Computed values

Calculations on the etch step (*O)Si(OH)3 + H2O(g) → *OH + Si(OH)4(g) (H2O breaking the last Si-O back bond, with a neighbouring group of the surface as the proton's relay; once the site has reacted with 2 H2O) on amorphous SiO2 with 1.4 free OH per nm² (at the Si that starts bonded to O at 1.62, O at 1.63, O at 1.63 and O at 1.64 Å, whose 1.64 Å bond breaks, 1.45 nm² cell) with r²SCAN+rVV10 (remark: one patch of a glass that a learned potential made; one site of one small amorphous model; the surface is metastable, as it has a lower form) yield a product-state O-H distance, shorter of the two newly formed bonds of 0.96 Å and an equilibrium length of the longer new O-H bond in the product of 0.97 Å.